Simulation summary

| crystal | symmetry | case | method | remark | result | experiment |
|---|---|---|---|---|---|---|
| Cd2Zn3S4Se | Imm2 | (100) surface, 7.9 Å film | optPBE-vdW | - | IP 6.04 eV | - |
| KCNSe | Pbcm | (010) surface, 16.7 Å film | GGA-PBEsol | - | IP 5.56 eV | - |
| hexagonal Zr3RhNi2Ga3 | P-62m, no. 189 | (10-10) facet, 17.9 Å film | GGA-PBEsol | - | surface energy γ 2.35 J/m^2 | - |
| MgAg3 | - | film, in (0001) orientation,, about 7 Å thick, with Cd for the outermost Ag | r²SCAN | - | average DOS within approximately ±0.2 eV of the Fermi level 0.385 states/eV per atom | - |
| Ba5Ag3 | Fmmm | Mg substituting for Ag (10-fold site), 1 in 12 | r²SCAN | - | average DOS within approximately ±0.4 eV of the Fermi level 1.011 states/eV per atom | - |
| monoclinic Sc8Ru2Al | Cm, no. 8 | Y_Sc defect (5-fold site), 1 in 24 | r²SCAN | - | length of lattice vector a 8.073 Å; lattice constant b 14.77 Å; cell parameter along the c axis 4.875 Å; average distance from the dopant site to its 5 nearest neighbors 3.085 Å; change in average atomic volume 0.932 % | - |
| rhombohedral CsScS2 | R3m, no. 160 | Sb_S defect (site 2 of 2), 1 in 14 | LDA | doubtful: it includes the strain energy of another functional's geometry | substitutional energy 3.96 eV | - |
| Ti4InGa | C2/m | - | LDA | doubtful: it includes the strain energy of another functional's geometry | E_form -0.27 eV/atom | - |
| triclinic PbCdSn2Se4 | P-1, no. 2 | V_Se⁰ defect (next to 1 Cd, 2 Pb and 3 Sn), 32-atom cell | LDA | - | calculated largest gap near E_F 0.527 eV; calculated ε(lowest unoccupied) − ε(highest occupied) 0.527 eV | - |
| monoclinic Sn2S2SeTe | Pm, no. 6 | two-dimensional (2D) nanosheet, 2 layers | PBEsol+D3(BJ) | - | calculated energy gap 0.00 eV | - |
| trigonal Zr10Si7 | P-31m, no. 162 | W_Zr defect (site 1 of 3), 1 in 30 | r²SCAN | - | length of lattice vector a 8.073 Å; cell parameter along the c axis 5.640 Å; average distance from the dopant site to its 8 nearest neighbors 2.773 Å; change in average atomic volume -1.150 % | - |
| orthorhombic Pr2Ni2ON3 | Fmmm, no. 69 | - | SevenNet-l3i5 (machine-learned potential) | doubtful: it relaxed to a cell whose proportions differ from the given one's by over 8% | bulk modulus B 124 GPa | - |
| orthorhombic InCrO3 | Pnma, no. 62 | (001) facet, 7.7 Å film | HSE06 | not the ground state | mean nearest-neighbour distance 1.977 Å; film thickness measured between the outermost atomic centers 6.800 Å; shortest nearest-neighbor distance 1.882 Å | - |
| Sc3C | R-3m | (11-20) surface, 9.8 Å film | optB88-vdW | - | average DOS within approximately ±0.2 eV of the Fermi level 1.162 states/eV per atom | - |
| monoclinic Nb5Al | C2/m, no. 12 | Cd_Al defect, 1 in 4 | LDA | doubtful: it includes the strain energy of another functional's geometry | substitutional energy 1.03 eV | - |
| hexagonal VNbCSn | P-6m2, no. 187 | (11-20) facet, 6.3 Å film | r²SCAN | - | calculated energy gap 0.00 eV | - |
| NaO3 | Imm2 | (010) surface, 13.5 Å film | r²SCAN | - | average DOS within approximately ±0.2 eV of the Fermi level 0.345 states/eV per atom | - |
| trigonal U2PN2 | P-3m1, no. 164 | (10-11) facet, 8.7 Å film | PBEsol+SOC | doubtful | WF 2.38 eV | - |
| InGa3P3As | Amm2 | Ge substituting for Ga (next to 1 As and 3 P), 1 in 12 | r²SCAN | - | length of lattice vector a 3.979 Å; lattice constant b 8.000 Å; cell parameter along the c axis 11.26 Å; average distance from the dopant site to its 4 nearest neighbors 2.442 Å; change in average atomic volume 0.870 % | - |
| In2Ta2CO7 | P1 | middle pair | GGA-PBEsol | doubtful: the cell isn't fully relaxed | net spin magnetic moment per cell 2 μB; largest on-site spin moment 0.863 μB; pair interaction energy (negative = attractive) -0.182 eV | - |
| rhombohedral Sc4HfAl2 | R-3m, no. 166 | (10-11) facet, 12.3 Å film | r²SCAN | - | surface energy γ 1.50 J/m^2 | - |
| cubic Y6In2N | Fm-3m, no. 225 | (111) facet, 5.5 Å film | GGA-PBEsol | - | average DOS within approximately ±0.2 eV of the Fermi level 1.276 states/eV per atom | - |
| orthorhombic Mg3Ag2Ga9 | Immm, no. 71 | Li_Ag defect, 25% Li | GGA-PBEsol | - | average DOS within approximately ±0.4 eV of the Fermi level 0.290 states/eV per atom | - |
| orthorhombic ZrTiAs2Te2 | Imm2, no. 44 | Te_Ti⁰ defect, 30-atom cell | r²SCAN | - | average outward breathing displacement of the defect's nearest neighbours 0.142 Å; greatest distance moved by any host atom 0.191 Å | - |
| In2Ga3P2Sb3 | Cm | (010) surface, 8.5 Å film | HSE06 | - | calculated direct gap E_g,dir 1.659 eV | - |
| NbMo2Se4Te2 | - | Bi substituting for Mo (next to 6 Se) in a sheet, 1 in 6 | LDA | - | WF 5.43 eV | - |
| trigonal BaV2CoO8 | P-3, no. 147 | - | LDA | - | net magnetization 0.08 Bohr magnetons per atom | - |
| monoclinic Ba2CaTaO6 | C2/m, no. 12 | (010) facet, 8.9 Å film | GGA-PBEsol | - | WF 5.67 eV | - |
| alpha-MnS | - | - | PBEsol+DMFT | - | largest persistent d-electron local moment in the paramagnet 4.540 μB; maximum instantaneous local moment of a d shell 4.580 μB | - |
| Zr2N2S | P-3m1 | (11-20) surface, 5.4 Å film | GGA-PBEsol | - | CBM depth below vacuum 3.27 eV | - |
| orthorhombic TlGaS2 | I222, no. 23 | - | r²SCAN | - | crystal density 5.815 g/cm^3; mean nearest-neighbour distance 2.561 Å; length of lattice vector a 6.522 Å; lattice constant b 7.594 Å; cell parameter along the c axis 7.800 Å; average distance d_avg from Tl to the 4 nearest atoms 2.918 Å | TlGaS2 (C2/c): density 5.72 g/cm³ (single crystal, 293 K) |
| orthorhombic La5IrGa2 | Pbam, no. 55 | (100) facet, 15.8 Å film | HSE12s | - | average DOS within approximately ±0.2 eV of the Fermi level 0.858 states/eV per atom | - |